Calculated properties

compound	case	functional	remark	+5/+4 CTL referenced to the VBM of amorphous In2O3 [eV]
O vacancy with added N near the amorphous HfO2/amorphous In2O3 interface	1.3 Å into the amorphous In2O3 from interface 1	HISS	one site in one model; the passivant doesn't stay bonded at the defect; the defect moves or rebonds away from this site; includes a wider rearrangement of the stack; an unsure charge correction; the same calculation in HSE06 missed its lab check	1.96